We ran PBE on Ti$_2$MnPbO$_6$ (space group P4/mmm, tetragonal) (remark: doubtful) and found that its direction-averaged hole mass m$_h$ (harmonic mean) is 1.669 m0. We ran GFN1-xTB (tight binding) on bronze-phase TiO$_2$ (remark: doubtful) and found that its direction-averaged hole mass m$_h$ (harmonic mean) is 2.915 m0. When TiO2 (anatase, I41/amd) is measured, the hole mass is 0.8 m_e. We ran GFN1-xTB (tight binding) on W4S3Se5 (space group Cm) (-1.5% biaxial strain in the (100) plane) (remark: doubtful) and found that its direction-averaged hole mass m$_h$ (harmonic mean) is 0.823 m0. We ran PBE+D3(BJ) on LiKHI (space group P4mm, tetragonal) ((100) plane strained biaxially by +3%) (remark: doubtful) and found that its direction-averaged hole mass m$_h$ (harmonic mean) is 0.632 m0. When a sheet of Ge2SbScSe5 (-2% biaxial strain in its plane) is calculated with PBEsol (remark: doubtful), the direction-averaged hole mass m$_h$ (harmonic mean) is 0.205 m0. When a freestanding sheet of GaTe (ε$_{biax}$ = +2% in plane) is calculated with PBEsol, the direction-averaged hole mass m$_h$ (harmonic mean) is 1.496 m0, the strain energy per atom is 5.918 meV/atom and the avg. in-plane σ$_{2D}$ (tension > 0) is 1.386 N/m. When wurtzite AlP (space group P6$_3$mc, hexagonal) ((11-20) plane strained biaxially by -1.2%) is calculated with LDA, the direction-averaged hole mass m$_h$ (harmonic mean) is 0.456 m0, the strain energy per atom is 3.242 meV/atom and the ⟨σ$_∥$⟩ (tension positive) is -2.104 GPa. We ran LDA on HfSSe (space group P3m1, trigonal) ((0001) plane strained biaxially by +3%) and found that its direction-averaged hole mass m$_h$ (harmonic mean) is 0.269 m0. We ran PBE+D3(BJ) on Ge3Si3N8 (space group Pm) (+2.4% biaxial strain in the (100) plane, other dimensions held) and found that its direction-averaged hole mass m$_h$ (harmonic mean) is 1.156 m0. When a freestanding sheet of PtZrS$_2$Se$_2$ is calculated with r2SCAN, the direction-averaged hole mass m$_h$ (harmonic mean) is 0.718 m0. When Mg$_2$SSe (space group P4/mmm, tetragonal) (+1.5% strain along [110], no Poisson relaxation) is calculated with r2SCAN, the direction-averaged hole mass m$_h$ (harmonic mean) is 0.458 m0, the strain energy per atom is 1.660 meV/atom and the σ (uniaxial, tension positive) is 1.887 GPa. When Tl$_2$Ga$_3$InP$_6$ (space group P-4m2, tetragonal) is calculated with PBE, the direction-averaged hole mass m$_h$ (harmonic mean) is 0.083 m0. We ran PBE on HfGeSiO6 (space group P2) (remark: doubtful) and found that its direction-averaged hole mass m$_h$ (harmonic mean) is 2.635 m0. We ran r2SCAN on a freestanding sheet of MnCdCl$_4$ (remark: doubtful) and found that its direction-averaged hole mass m$_h$ (harmonic mean) is 1.400 m0. When MnTiSr$_2$O$_6$ (space group Fm-3m, cubic) ([001], [110] shear strain component = +1.8%) is calculated with LDA (remark: doubtful), the direction-averaged hole mass m$_h$ (harmonic mean) is 2.685 m0. We ran r2SCAN+rVV10 on In$_2$O$_3$ (space group P3$_1$21, trigonal) ((11-20) plane strained biaxially by +1%, remaining dimensions unchanged) (remark: doubtful) and found that its direction-averaged hole mass m$_h$ (harmonic mean) is 1.982 m0. We ran PBE+D3(BJ) on W$_4$Se$_7$Te (space group Cm, monoclinic) (-0.8% uniaxial strain parallel to [010]) and found that its direction-averaged hole mass m$_h$ (harmonic mean) is 0.922 m0, its strain energy per atom is 0.803 meV/atom and its σ (uniaxial, tension positive) is -1.529 GPa. We ran PBEsol on YLaH$_6$O$_6$ (space group P-6, hexagonal) ((0001) plane strained biaxially by -1.2%) and found that its direction-averaged hole mass m$_h$ (harmonic mean) is 0.979 m0, its strain energy per atom is 1.008 meV/atom and its ⟨σ$_∥$⟩ (tension positive) is -1.416 GPa. We ran r2SCAN on NbBiPb$_2$O$_6$ (space group Amm2, orthorhombic) and found that its direction-averaged hole mass m$_h$ (harmonic mean) is 0.683 m0. We ran r2SCAN on WMoS4 (space group P-6m2) (-1.2% biaxial strain in the (0001) plane) and found that its direction-averaged hole mass m$_h$ (harmonic mean) is 0.699 m0. When Sr2ZrSnO6 (space group I4/m) (on the lattice of Ba2ZrSnO6) is calculated with r2SCAN (remark: doubtful), the direction-averaged hole mass m$_h$ (harmonic mean) is 2.126 m0. When Al$_2$GaBN$_4$ (space group Pmm2, orthorhombic) (P = 4 GPa) is calculated with rev-vdW-DF2, the direction-averaged hole mass m$_h$ (harmonic mean) is 1.300 m0. When TaVO$_4$ (space group Cmc2$_1$, orthorhombic) is calculated with PBE (remark: doubtful), the direction-averaged hole mass m$_h$ (harmonic mean) is 6.195 m0. We ran PBE on AlBa$_3$As$_3$ (space group Cmce, orthorhombic) ([010], [001] shear strain component = +1.5%) and found that its direction-averaged hole mass m$_h$ (harmonic mean) is 0.819 m0, its strain energy per atom is 0.455 meV/atom and its τ is 0.280 GPa.